Crystal & Case & Theory & Remark & Result \\
\hline
HfF4 adsorbed on bare Co(0001) & coverage 1.19 per nm², intact & r2SCAN+rVV10 & - & surface deformation energy 0.23 eV; E(adsorbate in adsorbed geometry) − E(relaxed free adsorbate) 1.25 eV; adsorbate-surface interaction energy E$_{int}$ at the adsorbed geometry -2.39 eV; nonlocal dispersion component of E$_{ads}$ -0.39 eV; adsorption-induced change in zero-point energy 0.00 eV; highest adsorbate harmonic frequency 660 1/cm \\
acetone adsorbed on fluorinated monoclinic HfO2(-111), with 18.3 F per nm² & adsorbed without dissociation, 0.76/nm² & r2SCAN+rVV10 & the surface is metastable, as it has a lower form; a bond of the surface opens & surface deformation energy 0.84 eV; E(adsorbate in adsorbed geometry) − E(relaxed free adsorbate) 0.08 eV; adsorbate-surface interaction energy E$_{int}$ at the adsorbed geometry -2.40 eV; nonlocal dispersion component of E$_{ads}$ -0.34 eV \\
Sn(NMe2)4 adsorbed on amorphous Si3N4 with 4.3 NH2 and 4.3 NH per nm² & coverage 0.86 per nm², intact & r2SCAN+rVV10 & partly dissociated, with a bond stretched by over 18%; one small patch, and a learned potential made the glass; the surface is metastable, as it has a lower form; a bond of the surface opens & surface deformation energy 2.58 eV; E(adsorbate in adsorbed geometry) − E(relaxed free adsorbate) 1.50 eV; adsorbate-surface interaction energy E$_{int}$ at the adsorbed geometry -5.74 eV; nonlocal dispersion component of E$_{ads}$ -0.85 eV \\
RuCpEt(CO)2 adsorbed on bare W(110) & adsorbed without dissociation, 0.88/nm² & r2SCAN+rVV10 & - & surface deformation energy 0.79 eV; E(adsorbate in adsorbed geometry) − E(relaxed free adsorbate) 4.99 eV; adsorbate-surface interaction energy E$_{int}$ at the adsorbed geometry -10.29 eV; nonlocal dispersion component of E$_{ads}$ -1.14 eV \\
ZrCl4 adsorbed on hydroxylated rutile SnO2(110), with 4.7 terminal OH and 4.7 bridging OH per nm² & coverage 0.78 per nm², intact & r2SCAN+rVV10 & - & surface deformation energy 1.62 eV; E(adsorbate in adsorbed geometry) − E(relaxed free adsorbate) 1.67 eV; adsorbate-surface interaction energy E$_{int}$ at the adsorbed geometry -5.14 eV; nonlocal dispersion component of E$_{ads}$ -0.45 eV; adsorption-induced change in zero-point energy 0.03 eV; highest adsorbate harmonic frequency 374 1/cm \\
Pt(MeCp)Me3 adsorbed on fluorinated monoclinic ZrO2(-111), with 18.0 F per nm² & adsorbed without dissociation, 0.75/nm² & r2SCAN+rVV10 & the surface is metastable, as it has a lower form; a bond of the surface opens & surface deformation energy 0.25 eV; E(adsorbate in adsorbed geometry) − E(relaxed free adsorbate) 0.04 eV; adsorbate-surface interaction energy E$_{int}$ at the adsorbed geometry -1.05 eV; nonlocal dispersion component of E$_{ads}$ -0.52 eV \\
NH3 adsorbed on GaN(0001), with NH2 on three in four of the top Ga atoms and NH3 on the rest & coverage 0.95 per nm², intact & r2SCAN+rVV10 & the slab has an unscreened polarization field & surface deformation energy 0.04 eV; E(adsorbate in adsorbed geometry) − E(relaxed free adsorbate) 0.00 eV; adsorbate-surface interaction energy E$_{int}$ at the adsorbed geometry -0.33 eV; nonlocal dispersion component of E$_{ads}$ -0.09 eV; adsorption-induced change in zero-point energy 0.04 eV; highest adsorbate harmonic frequency 3584 1/cm \\
SiMe3Cl adsorbed on Ge(100)-(2×1), with one OH and one H on each dimer, and every OH on the same side of the row & adsorbed without dissociation, 0.78/nm² & r2SCAN+rVV10 & at best metastable, as a reacted form is lower in r2SCAN+rVV10 & surface deformation energy 0.08 eV; E(adsorbate in adsorbed geometry) − E(relaxed free adsorbate) 0.02 eV; adsorbate-surface interaction energy E$_{int}$ at the adsorbed geometry -0.63 eV; nonlocal dispersion component of E$_{ads}$ -0.32 eV \\
TiCp(NMe2)3 adsorbed on bare Cu(111) & adsorbed without dissociation, 0.67/nm² & r2SCAN+rVV10 & - & surface deformation energy 0.01 eV; E(adsorbate in adsorbed geometry) − E(relaxed free adsorbate) 0.14 eV; adsorbate-surface interaction energy E$_{int}$ at the adsorbed geometry -1.34 eV; nonlocal dispersion component of E$_{ads}$ -0.83 eV \\
Si(nPr)Cl3 adsorbed on bare Cu2O(111) & adsorbed without dissociation, 0.81/nm² & r2SCAN+rVV10 & at best metastable, as a reacted form is lower in r2SCAN+rVV10 & surface deformation energy 0.22 eV; E(adsorbate in adsorbed geometry) − E(relaxed free adsorbate) 0.08 eV; adsorbate-surface interaction energy E$_{int}$ at the adsorbed geometry -1.39 eV; nonlocal dispersion component of E$_{ads}$ -0.52 eV \\
2,2,6,6-tetramethyl-3,5-heptanedione (enol) adsorbed on bare Mo(110) & adsorbed without dissociation, 0.65/nm² & r2SCAN+rVV10 & - & surface deformation energy 0.39 eV; E(adsorbate in adsorbed geometry) − E(relaxed free adsorbate) 4.15 eV; adsorbate-surface interaction energy E$_{int}$ at the adsorbed geometry -7.71 eV; nonlocal dispersion component of E$_{ads}$ -1.16 eV \\
3-hexyne adsorbed on bare RuO2(110) & adsorbed without dissociation, 0.85/nm² & r2SCAN+rVV10 & the slab's magnetism is unchecked; the slab's magnetism is probably much exaggerated & surface deformation energy 1.60 eV; E(adsorbate in adsorbed geometry) − E(relaxed free adsorbate) 2.96 eV; adsorbate-surface interaction energy E$_{int}$ at the adsorbed geometry -7.39 eV; nonlocal dispersion component of E$_{ads}$ -0.46 eV \\
O atom adsorbed on a clean rutile GeO$_{2}$(110) slab & 0.93 adsorbates per nm² & r2SCAN+rVV10 & - & surface deformation energy 1.86 eV; adsorbate-surface interaction energy E$_{int}$ at the adsorbed geometry -3.58 eV; nonlocal dispersion component of E$_{ads}$ -0.13 eV; adsorption-induced change in zero-point energy 0.09 eV; highest adsorbate harmonic frequency 826 1/cm \\
AlEt3 adsorbed on Si(110), with one H on each top Si atom & adsorbed without dissociation, 0.80/nm² & r2SCAN+rVV10 & - & surface deformation energy 0.01 eV; E(adsorbate in adsorbed geometry) − E(relaxed free adsorbate) 0.05 eV; adsorbate-surface interaction energy E$_{int}$ at the adsorbed geometry -0.65 eV; nonlocal dispersion component of E$_{ads}$ -0.40 eV \\
atomic Cl adsorbed on hydroxylated α-Al2O3(0001), with 5.1 terminal OH and 5.1 bridging OH per nm² & coverage 0.73 per nm² & r2SCAN+rVV10 & - & surface deformation energy 0.17 eV; adsorbate-surface interaction energy E$_{int}$ at the adsorbed geometry -1.19 eV; nonlocal dispersion component of E$_{ads}$ -0.15 eV; adsorption-induced change in zero-point energy 0.02 eV; highest adsorbate harmonic frequency 156 1/cm \\
atomic H adsorbed on hydroxylated bixbyite Y2O3(111), with 3.1 bridging OH per nm² & 0.52 adsorbates per nm² & r2SCAN+rVV10 & - & surface deformation energy 1.12 eV; adsorbate-surface interaction energy E$_{int}$ at the adsorbed geometry -2.64 eV; nonlocal dispersion component of E$_{ads}$ -0.09 eV; adsorption-induced change in zero-point energy 0.29 eV; highest adsorbate harmonic frequency 3652 1/cm \\
SiMe3F adsorbed on a free monolayer of MoS2 & adsorbed without dissociation, 0.72/nm² & r2SCAN+rVV10 & - & surface deformation energy 0.00 eV; E(adsorbate in adsorbed geometry) − E(relaxed free adsorbate) 0.00 eV; adsorbate-surface interaction energy E$_{int}$ at the adsorbed geometry -0.33 eV; nonlocal dispersion component of E$_{ads}$ -0.26 eV \\
SiHMe3 adsorbed on 4H-SiC(0001), with one H on each top Si atom & coverage 1.02 per nm², intact & r2SCAN+rVV10 & - & surface deformation energy 0.00 eV; E(adsorbate in adsorbed geometry) − E(relaxed free adsorbate) 0.00 eV; adsorbate-surface interaction energy E$_{int}$ at the adsorbed geometry -0.25 eV; nonlocal dispersion component of E$_{ads}$ -0.22 eV \\
MeOH adsorbed on hydroxylated wurtzite ZnO(10-10), with 3.0 terminal OH, 3.0 bridging OH and 3.0 H2O per nm² & adsorbed without dissociation, 0.75/nm² & r2SCAN+rVV10 & - & surface deformation energy 0.41 eV; E(adsorbate in adsorbed geometry) − E(relaxed free adsorbate) 0.06 eV; adsorbate-surface interaction energy E$_{int}$ at the adsorbed geometry -1.19 eV; nonlocal dispersion component of E$_{ads}$ -0.17 eV; adsorption-induced change in zero-point energy 0.05 eV; highest adsorbate harmonic frequency 3104 1/cm \\
WF$_{6}$ adsorbed on the clean Rh(111) surface & adsorbed without dissociation, 1.01/nm² & r2SCAN+rVV10 & - & surface deformation energy 0.13 eV; E(adsorbate in adsorbed geometry) − E(relaxed free adsorbate) 4.56 eV; adsorbate-surface interaction energy E$_{int}$ at the adsorbed geometry -5.45 eV; nonlocal dispersion component of E$_{ads}$ -0.58 eV \\
SiH$_{3}$ on the bare NiAl(110) surface & adsorbed without dissociation, 1.08/nm² & r2SCAN+rVV10 & - & surface deformation energy 0.27 eV; E(adsorbate in adsorbed geometry) − E(relaxed free adsorbate) 0.48 eV; adsorbate-surface interaction energy E$_{int}$ at the adsorbed geometry -3.52 eV; nonlocal dispersion component of E$_{ads}$ -0.21 eV; adsorption-induced change in zero-point energy 0.08 eV; highest adsorbate harmonic frequency 2140 1/cm \\
aniline adsorbed on dried amorphous SiO2, with strained, exposed Si and 1.4 free OH per nm² & adsorbed without dissociation, 0.69/nm² & r2SCAN+rVV10 & one small patch, and a learned potential made the glass; the surface is metastable, as it has a lower form & surface deformation energy 0.97 eV; E(adsorbate in adsorbed geometry) − E(relaxed free adsorbate) 0.15 eV; adsorbate-surface interaction energy E$_{int}$ at the adsorbed geometry -2.90 eV; nonlocal dispersion component of E$_{ads}$ -0.43 eV \\
H2 adsorbed on Si0.5Ge0.5(100)-(2×1), with one H on each dimer atom & coverage 0.82 per nm², intact & r2SCAN+rVV10 & has an imaginary mode, so may not be a minimum; one random arrangement of the alloy & surface deformation energy 0.00 eV; E(adsorbate in adsorbed geometry) − E(relaxed free adsorbate) 0.00 eV; adsorbate-surface interaction energy E$_{int}$ at the adsorbed geometry -0.05 eV; nonlocal dispersion component of E$_{ads}$ -0.05 eV; adsorption-induced change in zero-point energy 0.02 eV; highest adsorbate harmonic frequency 4388 1/cm \\
SiHCl$_{3}$ on the TiN(111) surface passivated by 1 ML of oxygen in the next nitrogen lattice sites, a third of it O-H groups and the rest bare O & adsorbed without dissociation, 1.08/nm² & r2SCAN+rVV10 & an idealized termination & surface deformation energy 0.00 eV; E(adsorbate in adsorbed geometry) − E(relaxed free adsorbate) 0.00 eV; adsorbate-surface interaction energy E$_{int}$ at the adsorbed geometry -0.51 eV; nonlocal dispersion component of E$_{ads}$ -0.34 eV; adsorption-induced change in zero-point energy 0.01 eV; highest adsorbate harmonic frequency 2295 1/cm \\
H$_{2}$S/H-diamond(111) adsorption system (one H per top C atom) & adsorbed without dissociation, 1.14/nm² & r2SCAN+rVV10 & - & surface deformation energy 0.00 eV; E(adsorbate in adsorbed geometry) − E(relaxed free adsorbate) 0.00 eV; adsorbate-surface interaction energy E$_{int}$ at the adsorbed geometry -0.15 eV; nonlocal dispersion component of E$_{ads}$ -0.11 eV; adsorption-induced change in zero-point energy 0.02 eV; highest adsorbate harmonic frequency 2698 1/cm \\
O* on clean Ni(100) & 1.04 adsorbates per nm² & r2SCAN+rVV10 & - & surface deformation energy 0.09 eV; adsorbate-surface interaction energy E$_{int}$ at the adsorbed geometry -6.01 eV; nonlocal dispersion component of E$_{ads}$ -0.11 eV; adsorption-induced change in zero-point energy 0.06 eV; highest adsorbate harmonic frequency 435 1/cm \\
atomic F adsorbed on θ-TaN(0001), with a full layer of NH in the places of the next N & 1.12 adsorbates per nm² & r2SCAN+rVV10 & an idealized termination; at best metastable, as a reacted form is lower in r2SCAN+rVV10; a bond of the surface opens & surface deformation energy 3.01 eV; adsorbate-surface interaction energy E$_{int}$ at the adsorbed geometry -6.51 eV; nonlocal dispersion component of E$_{ads}$ 0.02 eV; adsorption-induced change in zero-point energy 0.06 eV; highest adsorbate harmonic frequency 546 1/cm \\
tricarbonyl(1,3-cyclohexadiene)ruthenium adsorbed on hydroxylated anatase TiO2(001), with 4.7 terminal OH per nm² & coverage 0.78 per nm², intact & r2SCAN+rVV10 & the real surface's reconstruction is left out & surface deformation energy 0.02 eV; E(adsorbate in adsorbed geometry) − E(relaxed free adsorbate) 0.02 eV; adsorbate-surface interaction energy E$_{int}$ at the adsorbed geometry -0.81 eV; nonlocal dispersion component of E$_{ads}$ -0.48 eV \\
TiCl$_{4}$ on the bare GaP(110) surface & adsorbed without dissociation, 0.80/nm² & r2SCAN+rVV10 & - & surface deformation energy 0.68 eV; E(adsorbate in adsorbed geometry) − E(relaxed free adsorbate) 2.84 eV; adsorbate-surface interaction energy E$_{int}$ at the adsorbed geometry -4.64 eV; nonlocal dispersion component of E$_{ads}$ -0.46 eV; adsorption-induced change in zero-point energy 0.01 eV; highest adsorbate harmonic frequency 424 1/cm \\
RuO$_{4}$ adsorbed on NH$_{2}$/NH$_{3}$-terminated AlN(0001), 3 NH$_{2}$ and 1 NH$_{3}$ per 4 top Al atoms & adsorbed without dissociation, 1.00/nm² & r2SCAN+rVV10 & the gap nearly closes, so it's sensitive to the cell and method; the slab has an unscreened polarization field & surface deformation energy 0.02 eV; E(adsorbate in adsorbed geometry) − E(relaxed free adsorbate) 0.01 eV; adsorbate-surface interaction energy E$_{int}$ at the adsorbed geometry -0.53 eV; nonlocal dispersion component of E$_{ads}$ -0.23 eV; adsorption-induced change in zero-point energy 0.00 eV; highest adsorbate harmonic frequency 976 1/cm \\
TiBr$_{4}$ on the bare RuAl(110) surface & adsorbed without dissociation, 1.00/nm² & r2SCAN+rVV10 & partly dissociated, with a bond stretched by over 18%; at best metastable, as a reacted form is lower in r2SCAN+rVV10 & surface deformation energy 0.26 eV; E(adsorbate in adsorbed geometry) − E(relaxed free adsorbate) 3.82 eV; adsorbate-surface interaction energy E$_{int}$ at the adsorbed geometry -7.98 eV; nonlocal dispersion component of E$_{ads}$ -0.81 eV; adsorption-induced change in zero-point energy 0.00 eV; highest adsorbate harmonic frequency 342 1/cm \\
Mo(NMe2)4 adsorbed on amorphous Si2N2O with 1.7 NH2, 3.4 OH and 3.4 NH per nm² & coverage 0.85 per nm², intact & r2SCAN+rVV10 & one small patch, and a learned potential made the glass; the surface is metastable, as it has a lower form & surface deformation energy 0.17 eV; E(adsorbate in adsorbed geometry) − E(relaxed free adsorbate) 0.09 eV; adsorbate-surface interaction energy E$_{int}$ at the adsorbed geometry -1.09 eV; nonlocal dispersion component of E$_{ads}$ -0.62 eV \\